Computed values

cubic Cs2NaWF6 (Fm-3m); r2SCAN meta-GGA; a: 8.815 Å
monoclinic Gd3SbO3 (C2/m), barium dopant on a gadolinium site (site 2 of 3), 8.33% Ba; GGA-PBEsol (remark: not the ground state; doubtful: the k-mesh, or the interpolation on it, may be too coarse); M_tot per cell: 77 Bohr magnetons
tetragonal MoRhPt (I4mm); r2SCAN+SOC; ΔH_f: -0.3 eV/atom
cubic La3RhIn4 (Im-3m); GGA-PBEsol; ΔH_f: -0.2 eV/atom
monoclinic Pt5Cu7 (C2/m); r2SCAN meta-GGA; a: 8.838 Å; unit-cell parameter b: 8.136 Å; cell parameter along the c axis: 4.508 Å; ρ_calc: 14.83 g cm⁻³; avg. NN distance r_NN: 2.602 Å; interaxial angle β in the conventional cell: 101.1 deg
(100)-oriented tetragonal Zr2Ni2Sn surface (P42/mnm), 14.0 Å film; PET-OMat-S (machine-learned potential); surface energy γ: 1.6 J/m²
monoclinic Sr3Zn2Al7 (C2/m), neutral missing aluminum atom (7-fold site), 36-atom cell; r2SCAN meta-GGA; avg. 1NN radial relaxation around the defect (+ outward, − inward): 0.006 Å; maximum host-atom displacement: 0.130 Å
tetragonal Hf2FePdSb2 (I-42d); HSE06 hybrid DFT; elastic stiffness constant C44: 76.18 GPa; Poisson's ratio (Hill): 0.284; polycrystalline longitudinal elastic wave velocity v_l: 4.797 km s⁻¹; aggregate shear-wave velocity V_S: 2.636 km s⁻¹; Debye temperature from elastic wave velocities: 324.9 K
triclinic Ti2NiAs (P-1), lead dopant on an arsenic site, 1 in 8; GGA-PBEsol (remark: doubtful: it relaxed to a cell whose proportions differ from the given one's by over 8%); substitution energy E_sub: 2.9 eV
monoclinic WO3 (P21/c), Pd substituting for W (site 1 of 2), 1 in 8; HSE06 hybrid DFT (remark: doubtful); theoretical max. energy gap near E_F: 1.817 eV; M_tot per cell: 0.500 Bohr magnetons; maximum site-projected spin moment: 0.118 Bohr magnetons [experiment: undoped WO3 (P21/c): band gap = 2.6 eV (bulk)]
(11-20)-oriented rhombohedral V2ZnN surface (R-3m), 8.6 Å film; DFT-LDA (remark: doubtful: it includes the strain energy of another functional's geometry); surface energy γ: 2.7 J/m²
Mg2CdHgSe4 (P3m1); GGA-PBEsol; m_e*: 0.07 m_e
(11-20)-oriented rhombohedral Ba2Pd6CuP surface (R-3m), 10.2 Å film; r2SCAN meta-GGA; avg. NN distance r_NN: 2.486 Å; extent of the slab's atomic coordinates along the surface normal: 9.212 Å; min. internuclear distance: 2.260 Å
triclinic NiPtCu12 (P-1); EAM (force field); bulk modulus B_0: 124 GPa
trigonal Ba3CoTa2O9 (P-3m1), zirconium dopant on a tantalum site, 1 in 4; HSEsol; theoretical energy gap between occupied and unoccupied states: 0.000 eV; M_tot per cell: 7 Bohr magnetons; maximum site-projected spin moment: 3.007 Bohr magnetons
monoclinic Hf2Pt2S3Se5 (Cm), 2D sheet, 2 layers; HSE06+D3; avg. NN distance r_NN: 2.457 Å; out-of-plane distance between the outermost atoms: 9.247 Å; mean interlayer spacing ⟨d⟩: 6.063 Å
monoclinic InGa3As3Sb (Pm); r2SCAN meta-GGA; a: 6.860 Å; unit-cell parameter b: 4.158 Å; cell parameter along the c axis: 7.206 Å
La3InO (R-3m), Ge substituting for In, 1 in 7; r2SCAN meta-GGA; density of states within about 0.4 eV of the Fermi energy: 0.713 states/eV per atom
orthorhombic Au5Sb3 (Pmm2), neutral missing antimony atom (site 1 of 3), 32-atom cell, Au-rich; GGA-PBEsol (remark: doubtful: a reported test of magnetic order or of stability may not show what is said of it); E_f: 0.3 eV
PtAg3Zn4, (110) film, about 8 Å thick, with Au for the outermost Ag; GGA-PBEsol; work function: 4.8 eV
tetragonal Hf2TaPt9 (P4/mmm), zirconium dopant on a hafnium site, 1 in 4; GGA-PBEsol; density of states within about 0.4 eV of the Fermi energy: 0.636 states/eV per atom
trigonal Pt2Al3 (P-3m1), lead dopant on a platinum site, 1 in 18; GGA-PBEsol; density of states within about 0.4 eV of the Fermi energy: 0.179 states/eV per atom
cubic Sr3MgN (Pm-3m), oxygen dopant on a nitrogen site, 1 in 8; HSE06 hybrid DFT; density of states within about 0.4 eV of the Fermi energy: 0.603 states/eV per atom
triclinic ordered InP0.625Sb0.375 (P1), arsenic dopant on an antimony site (site 1 of 3), 1 in 6; DFT-LDA (remark: doubtful: it includes the strain energy of another functional's geometry); substitution energy E_sub: -0.4 eV
(11-20)-oriented rhombohedral Sr2AuAl surface (R3m), 6.7 Å film; GGA-PBEsol; surface energy γ: 0.7 J/m²
(110)-oriented tetragonal RuNi4Al5 surface (P4/mmm), 8.3 Å film; r2SCAN meta-GGA; avg. NN distance r_NN: 2.441 Å; extent of the slab's atomic coordinates along the surface normal: 6.379 Å; min. internuclear distance: 2.366 Å
Sr2PdZn5 (P21/m), Ni substituting for Zn (3-fold site), 1 in 20; MACE-MPA-0 (machine-learned potential); substitution energy E_sub: 0.5 eV
monoclinic In4GaPSb4 (Cm), neutral missing antimony atom (site 1 of 4), 30-atom cell; HSE06 hybrid DFT; theoretical max. energy gap near E_F: 0.398 eV; theoretical energy gap between occupied and unoccupied states: 0.000 eV
CuO (Fm-3m); r2SCAN meta-GGA; density of states within about 0.4 eV of the Fermi energy: 0.725 states/eV per atom
orthorhombic PdNiTe (Pnma); r2SCAN meta-GGA; density of states within about 0.4 eV of the Fermi energy: 0.492 states/eV per atom
(100)-oriented tetragonal CaZnPtGe2 surface (I-4m2), 4.2 Å film; BEEF-vdW; work function: 3.8 eV
orthorhombic BaCuPd2O4 (Ama2); GGA-PBEsol; density of states within about 0.4 eV of the Fermi energy: 0.494 states/eV per atom; mixing energy relative to BaCu3O4 and BaPd3O4 in the Pm-3n structure: -14.74 meV/atom